First-principles data

| Crystal | Space group | System | Theory | Remark | Result |
|---|---|---|---|---|---|
| BaNi₃ | R3̄m | (112̄0) facet, 8.1 Å film | DFT (r2SCAN) | doubtful: the cells may be in different spin or electronic states, so their differences needn't come from the stated change | surface energy γ 1.27 J/m2 |
| LaPtPdIn | P6₃mc | (101̄0) facet, 12.0 Å film | DFT (r2SCAN) | - | ⟨dNN⟩ 2.785 Å; height difference between the highest and lowest nuclei in the film 10.23 Å; minimum atomic pair distance r_min 2.663 Å |
| Ga2Te2Se | Cc | - | DFT (r2SCAN) | - | harmonic average of the effective mass of holes over crystal directions 0.361 m₀; mixing energy relative to Ga₂Se₃ and Ga₂Te₃ in the Cc structure 1.560 meV per atom |
| IrCuIn₄ | P4/mmm | neutral antisite indium on the copper sublattice, 24-atom cell, from the pure elements | r2SCAN+rVV10 | - | E_form 0.54 eV |